## oxygen vacancy (V_O) in amorphous indium zinc oxide with In:Zn = 1:1
HSE06 results
remark: a learned potential made the glass; not checked against measurements
standard deviation over samples of the barrier to long-range migration out of the deepest site, charge state +2: 0.13 eV

## H_i in a-In-Sn-O (In:Sn = 9:1)
HISS results
remark: a learned potential made the glass; the activation energy is too high, to judge by measurements on In-Ga-Zn oxides
standard deviation over samples of the barrier to long-range migration out of the deepest site, charge state +1: 0.25 eV

## hydrogen interstitial defect in amorphous In-Sn-Zn oxide of metal composition In:Sn:Zn = 4:1:1
HISS results
remark: a learned potential made the glass; the activation energy is too high, to judge by measurements on In-Ga-Zn oxides
standard deviation over samples of the barrier to long-range migration out of the deepest site, charge state +1: 0.24 eV